First-principles data

According to PET-OMAD-S (machine-learned potential), La4Zn3Ga (R-3m) has an E_f of -0.43 eV atom⁻¹.

According to PET-OMAD-S (machine-learned potential), ordered LiTe0.5S1.5 (Cc) has an E_f of -0.71 eV atom⁻¹.

According to PET-OMat-S (machine-learned potential), V4FeNi (P4/mmm) has an E_f of -0.08 eV atom⁻¹.

At the LDA level, Ru3Si (P4/mmm) shows an E_f of -0.26 eV atom⁻¹.

At the HSE06 level, TiRu2RhAl2 (Cmmm) shows an E_f of -1.10 eV atom⁻¹.

At the LDA level, Sc6Ir3Cu2Ag (Immm) (remark: doubtful: it includes the strain energy of another functional's geometry) shows an E_f of -0.69 eV atom⁻¹.

At the r2SCAN level, Cu4SnTe4 (I-42m) shows an E_f of 0.00 eV atom⁻¹.

At the HSE06 level, Ag2ZnSiS2Te2 (Fmm2) shows an E_f of -0.37 eV atom⁻¹.

At the rev-vdW-DF2 level, ordered SbGaS2.5Se0.5 (C2) (remark: doubtful: it includes the strain energy of another functional's geometry) shows an E_f of -0.42 eV atom⁻¹.

According to PBEsol, Na2HgSiS2Se2 (Fmm2) has an E_f of -0.70 eV atom⁻¹.

At the optPBE-vdW level, Sc2NiAl8 (P4/mmm) shows an E_f of -0.49 eV atom⁻¹.

According to r2SCAN, YHgNS (R-3m) (remark: doubtful: it includes the strain energy of another functional's geometry) has an E_f of -0.65 eV atom⁻¹.

According to PBEsol, Sr3CaZn2 (P4/mmm) has an E_f of -0.10 eV atom⁻¹.

According to r2SCAN, Ba2ZnO3 (Immm) has an E_f of -2.33 eV atom⁻¹.

According to MACE-MPA-0 (machine-learned potential), Sc3SbBi2 (P-3m1) has an E_f of -0.76 eV atom⁻¹.

At the AM05 level, La4NiAl3 (Pmm2) (remark: doubtful: it includes the strain energy of another functional's geometry) shows an E_f of -0.26 eV atom⁻¹.

According to PBEsol+SOC, SrTiPt2Al (I-4m2) (remark: doubtful: it includes the strain energy of another functional's geometry) has an E_f of -0.83 eV atom⁻¹.

According to PET-OMat-S (machine-learned potential), Ga3PSb2 (Imm2) has an E_f of -0.20 eV atom⁻¹.

According to RPA@r²SCAN, Cu2Sn (Fm-3m) has an E_f of 0.22 eV atom⁻¹.

At the SOGGA level, AlSc2Zr (P4/mmm) shows an E_f of -0.24 eV atom⁻¹.

At the PET-OMat-S (machine-learned potential) level, SrRu2GeAs (I4mm) shows an E_f of -0.57 eV atom⁻¹.

According to LDA, Cs2MoBr5 (P4/mmm) (remark: not the ground state; doubtful: it includes the strain energy of another functional's geometry) has an E_f of -1.39 eV atom⁻¹.

At the r²SCAN+rVV10 level, ordered Cd0.2Mg0.2Zn0.6S0.4Te0.6 (Cm) shows an E_f of -0.81 eV atom⁻¹.

At the vdW-DF3-opt1 level, RbLi2As (Fm-3m) shows an E_f of -0.44 eV atom⁻¹.